DFT results

crystal; case; functional; remark; surface stress σs parallel to the 9.17 Å side of the cell (+ tensile, − compressive) [N/m]; in-plane surface stress normal to the 9.17 Å lattice vector (positive = tensile) [N/m]; absolute shear surface stress along the 9.17 Å lattice vector [N/m]
10-cation-layer rutile (P42/mnm) TiO₂(001) slab in vacuum; 2×2 slab, coverage of 8 HF per 84 Å² on each face; r2SCAN+rVV10; not checked against measurements; -1.59; -0.33; 0.00